Simulation summary

orthorhombic SnSi<sub>5</sub> [#44], (001) plane strained biaxially by -1% by PBEsol (remark: doubtful: the gap is so narrow that the bands may be crossed or inverted) -> calculated smallest valence-to-conduction band gap at the same k-point 0.474 eV
SnBi2Te4, sheet, on the lattice of GeBi2Te4 by HSE06@PBE -> calculated smallest valence-to-conduction band gap at the same k-point 1.230 eV